Computed values

r²SCAN gives AlCZr₃ [Cmcm] a phonon cut-off frequency ν_max of 549 cm⁻¹, an average phonon wavenumber of 254 cm⁻¹, a Debye temperature from the mean phonon frequency of 487 K, a largest phonon band gap of 163 cm⁻¹, a zero-point energy of 47.3 meV atom⁻¹ and a c_V(298 K) of 0.345 J/g·K. r²SCAN+rVV10 gives AsSe (arsenic monoselenide) [P3̄m1] (remark: has imaginary modes; may be too low, without LO-TO splitting) a phonon cut-off frequency ν_max of 284 cm⁻¹. r²SCAN predicts that kesterite-type copper magnesium tin selenide (T = 300 K) has a force from third-order IFCs as % of that from second-order IFCs at classical thermal displacements of 23, a 100 × τ_4ph⁻¹/τ_total⁻¹ for heat-carrying modes of 15 and a percentage of κ_lat carried by phonon coherences of 2. r²SCAN+rVV10 gives Ag₂CdP₂S₆ [C2/c] a root mean square displacement (RMSD) of P along the crystallographic a axis at 298 K of 0.092 Å, an RMS atomic displacement (P, b axis, 298 K) of 0.093 Å, a u_rms,∥c(P, 298 K) of 0.120 Å, a root mean square displacement (RMSD) of S along the crystallographic a axis at 298 K of 0.108 Å, an RMS atomic displacement (S, b axis, 298 K) of 0.110 Å and a u_rms,∥c(S, 298 K) of 0.138 Å. PBEsol with spin–orbit coupling gives tetragonal hafnium dihydride a resistivity temperature coefficient α at room temperature of 0.39 % per K, an electrical resistivity at 77 K of 2.8 μΩ·cm, a resistivity of a 8 nm nanowire along the most favorable of the three axes at room temperature of 38 μΩ·cm, a current-weighted carrier mean free path ℓ (300 K) of 17 nm, a Drude relaxation time at room temperature of 27 fs and an electronic part of the thermal conductivity at room temperature derived from the electrical resistivity via the W–F law of 50 W m-1 K-1. r²SCAN and HSE06 predicts that AgBiCu₂F₈ [I422] has a strongest infrared line wavenumber of 441 cm⁻¹, an infrared intensity I_IR of the strongest IR-active phonon of 860 km/mol, a total integrated IR intensity of 3269 km/mol and a highest infrared-active longitudinal optical mode frequency of 556 cm⁻¹. HSE06 with spin–orbit coupling predicts that mobile holes (h⁺) in chalcopyrite AlAs₂Ga has a thermopower at 900 K for a doping level of 1e+18 cm⁻³ of 646 uV/K, a thermopower at 900 K for a doping level of 1e+19 cm⁻³ of 449 uV/K, a thermopower at 900 K for a doping level of 1e+20 cm⁻³ of 261 uV/K and a thermopower at 900 K for a doping level of 1e+21 cm⁻³ of 117 uV/K. HSE06 with spin–orbit coupling predicts that mobile holes (h⁺) in FO₁₀Rb₂ScSi₄ [I4/m] has a thermopower at 600 K for a doping level of 1e+18 cm⁻³ of 752 uV/K, a thermopower at 600 K for a doping level of 1e+19 cm⁻³ of 554 uV/K, a thermopower at 600 K for a doping level of 1e+20 cm⁻³ of 355 uV/K and a thermopower at 600 K for a doping level of 1e+21 cm⁻³ of 156 uV/K. HSE06 with spin–orbit coupling predicts that electron transport in AgBSe₂ [P1̄] has a thermopower at room temperature for a doping level of 1e+18 cm⁻³ of -413 uV/K, a thermopower at room temperature for a doping level of 1e+19 cm⁻³ of -223 uV/K, a thermopower at room temperature for a doping level of 1e+20 cm⁻³ of -82 uV/K and a thermopower at room temperature for a doping level of 1e+21 cm⁻³ of -21 uV/K. r²SCAN gives the 3d core orbital of selenium in PdSe (palladium(II) selenide) [P4₂/m] (reference: 2H-NbSe2, in space group 194) a BE relative to E_F of 53.90 eV, a core-level binding energy shift of 0.80 eV, a ΔBE (initial-state contribution) of 0.65 eV and a screening correction to the initial-state core-level shift of 0.15 eV. r²SCAN predicts that AuS₃ScSr [P2₁/m] (T = 300 K) (remark: metallic, and in good metals electrons carry most of the heat; the lattice part leaves out scattering by electrons, so may be too high) has a phonon thermal conductivity of 2.1 W m-1 K-1, a κ_lat without phonon-isotope scattering of 2.1 W m-1 K-1, a lattice thermal conductivity at a grain size of 100 nm of 1.7 W m-1 K-1, a lattice thermal diffusivity (D_lat) of 1.2 mm²/s, a C_V of 1.76 MJ/(m³ K) and a heat-capacity-weighted anharmonic phonon linewidth as a percentage of frequency of 2.5. r²SCAN with spin–orbit coupling gives mobile holes (h⁺) in InO₆SbTi [P3̄1c] (remark: The holes are so heavy that they may hop rather than move in bands, which the calculation assumes) a maximum S²σ/τ at room temperature of 27 ×10¹⁰ W/(m K² s), a maximum S²σ/τ at 600 K of 32 ×10¹⁰ W/(m K² s) and a maximum S²σ/τ at 900 K of 33 ×10¹⁰ W/(m K² s).